Calculated properties

Formula; Symmetry; Case; Theory; Remark; Result; measured
B3 magnesia; -; -; revPBE; -; computed minimum direct band gap 3.791 eV; MgO (NaCl type, Fm-3m): band gap = 8.0 eV
tetragonal Pb2SeTe; #99; neutral Pb vacancy (V_Pb) (next to 4 Se and 2 Te), 32-atom cell, chemical potentials of the pure elements; DFT-LDA; -; formation enthalpy 2.06 eV; -
monoclinic EuPtAlGa2; #5; -; GGA-PBEsol; -; mean atomic volume 19.2 Å3/atom; -
MnSe; Fm-3m; (001) surface, 7.9 Å film; GGA-PBE; not the ground state; net magnetic moment μ 2.36 Bohr magnetons per atom; -